Computed values

| compound | system | theory | result |
|---|---|---|---|
| antipolar orthorhombic (Pbca) Hf0.5Zr0.5O2 with La on 6.25% of the cation sites and compensating vacancies on 1.56% of the O sites | clamped to the polar phase's (111) plane at -1% biaxial strain, in its own lowest orientation, one quasi-random Hf15Zr15La2O63 cell | r2SCAN+rVV10 | effective coordination number of lanthanum 6.5; mean bond length around La 2.377 angstrom; effective coordination number of hafnium 6.8; mean bond length around Hf 2.128 angstrom; effective coordination number of zirconium 6.7; mean bond length around Zr 2.140 angstrom |
| polar orthorhombic (Pca21) HfO2 with La on 6.25% of the cation sites and compensating vacancies on 1.56% of the O sites | (111) film at +2% biaxial strain, one quasi-random Hf30La2O63 cell | r2SCAN+rVV10 | effective coordination number of lanthanum 6.5; mean bond length around La 2.406 angstrom; effective coordination number of hafnium 6.5; mean bond length around Hf 2.137 angstrom; effective coordination number of oxygen 3.3; mean bond length around O 2.144 angstrom |
| antipolar orthorhombic (Pbca) ZrO2 with La on 12.5% of the cation sites and compensating vacancies on 3.12% of the O sites, with the dopants filling adjacent cation planes in turn, normal to the polar phase's a axis | no external stress, supercell composition Zr28La4O62 | r2SCAN+rVV10 | effective coordination number of lanthanum 7.0; mean bond length around La 2.439 angstrom; effective coordination number of zirconium 6.5; mean bond length around Zr 2.141 angstrom; effective coordination number of oxygen 3.2; mean bond length around O 2.153 angstrom |